Crystal	Symmetry	Functional	Real relative permittivity (n² − k²) at 633 nm	Imaginary permittivity ε″ at 633 nm
AlZn<sub>6</sub>AuBa<sub>2</sub>	C2/m	r²SCAN	-10	21
Zr<sub>2</sub>Te<sub>3</sub>	R-3	r2SCAN+rVV10	4.0	11
Pt<sub>5</sub>Pd<sub>4</sub>Sc<sub>4</sub>	I4/m	r²SCAN	1.8	22
GaAu<sub>2</sub>Mg<sub>7</sub>	P3m1	r²SCAN	-3.3	27
Mg2SbSe	R-3m	r²SCAN	-0.73	4.7
L12 Ag3Au	Pm-3m	r²SCAN	-17	1.8
Al<sub>8</sub>IrY<sub>2</sub>	P4/mmm	r²SCAN	1.1	24
In<sub>2</sub>Cu<sub>2</sub>Mg	Pmmn	r²SCAN	-5.4	21
CuRhLaP<sub>2</sub>	I-4m2	r²SCAN	1.1	17
Zn<sub>2</sub>TaHf<sub>3</sub>	P4/mmm	r²SCAN	4.7	19
InSc<sub>4</sub>C<sub>2</sub>As	P-6m2	r²SCAN	0.92	14
La5NS4	R-3m	r²SCAN	-1.4	1.7
Cu6TiMoSe8	P-42m	r²SCAN	8.7	4.1
In<sub>2</sub>Zr<sub>6</sub>N	Fm-3m	r²SCAN	7.9	15
InZnGd	P6<sub>3</sub>/mmc	r²SCAN	0.83	19
Pt<sub>2</sub>IrTi	P4/mmm	r²SCAN	21	46